Computed values

tetragonal BeSnP2 (space group I-42d, no. 122), neutral missing Be atom; r2SCAN with the RPA's correction; energy of a vacancy of Be with the RPA's correction 3.94 eV